DFT results

Crystal	Method	Remark	Result
amorphous As40Te42Se18	r²SCAN+rVV10	a learned potential made the glass; this method failed its lab check; its conductivities tend to be low	k_AF (T = 300 K) 0.124 W/(m K); D_th at 300 K 0.0997 mm²/s
amorphous Fe67Y20B13	r²SCAN	a learned potential made the glass	constant-volume specific heat (harmonic approximation, 500 K) 0.425 J/(g K); constant-volume specific heat (harmonic approximation, 600 K) 0.430 J/(g K)